Calculations on a neutral Sr-on-Pt antisite in Sr6IrPt (P-31c) (32-atom cell) with r2SCAN meta-GGA yield a near-Fermi-level density of states (DOS, window half-width ≈ 0.4 eV) of 0.654 states/eV per atom.
Calculations on the (100) Rb2PBr5 surface (I4mm, no. 107) (thickness t = 11.6 Å) with mBEEF yield a computed E_gap of 2.62 eV.
With MACE-MPA-0 (machine-learned potential), we obtain for Pt3V2 (I4/mmm, no. 139) a G_Hill of 88.92 GPa, an isotropic Young's modulus in the Voigt–Reuss–Hill (VRH) scheme of 236.8 GPa, an elastic stiffness coefficient c11 of 396.6 GPa, an elastic stiffness coefficient c12 of 132.6 GPa, an elastic stiffness coefficient c13 of 168.5 GPa and an elastic stiffness coefficient c33 of 380.1 GPa.
Calculations on Ag2BaGeSeTe3 (P1, no. 1) with optB88-vdW yield a computed largest gap near E_F of 0.537 eV and a computed energy separation between the highest filled and lowest empty states of 0.137 eV.